formula  theory  shortest centre–ligand Cd–Cl bond length [Å]  maximum centre–ligand Cd–Cl bond distance [Å]  IAO charge on the central Cd [e]  central-atom Cd charge from Bader charge analysis [e]  central atom–central atom distance [Å]
gaseous [CdCl2]2  PBE0-D3(BJ)  2.289  2.487  1.37  1.13  3.533